DFT results

CH3C(O)CHC(O)CH3(a) + O(a) → CH3C(O)CHC(CH2)O(a) + OH(a) on the Ru(10-11) slab, acac: acetylacetonate by rev-vdW-DF2 -> transition-state C–H bond length for the bond being broken 1.41 angstrom, TS H···O distance (bond formation) 1.35 angstrom, TS imaginary mode frequency with a frozen slab (absolute value) 1453 cm⁻¹, total net Bader charge of the adsorbed species in the TS geometry -1.75 e, ZPE correction to the forward barrier -0.12 eV
reaction MoO2(acac)2* → MoO2(CH3C(O)CC(CH3)O)(acac)* + H* on Mo(110) precovered with 9.1 H per nm², 1.75 nm² cell, acac: acetylacetonate by rev-vdW-DF2 -> transition-state C–H bond length for the bond being broken 1.57 angstrom, TS imaginary mode frequency with a frozen slab (absolute value) 1112 cm⁻¹, total net Bader charge of the adsorbed species in the TS geometry -2.73 e, ZPE correction to the forward barrier -0.19 eV
the reaction cyclo[CCH(O)CH2CH2CHCHCH2CH2]* + O* → cyclo[CCH(O)CH2CH2CCHCH2CH2]* + OH* on Ir(111) by rev-vdW-DF2 -> transition-state C–H bond length for the bond being broken 1.38 angstrom, TS H···O distance (bond formation) 1.31 angstrom, TS imaginary mode frequency with a frozen slab (absolute value) 1600 cm⁻¹, total net Bader charge of the adsorbed species in the TS geometry -1.18 e, ZPE correction to the forward barrier -0.16 eV
reaction Rh(acac)(CO)2* + O* → Rh(CH3C(O)CHC(CH2)O)(CO)2* + OH* on Rh(211), acac: acetylacetonate by rev-vdW-DF2 -> transition-state C–H bond length for the bond being broken 1.50 angstrom, TS H···O distance (bond formation) 1.16 angstrom, TS imaginary mode frequency with a frozen slab (absolute value) 971 cm⁻¹, total net Bader charge of the adsorbed species in the TS geometry -1.43 e, ZPE correction to the forward barrier -0.16 eV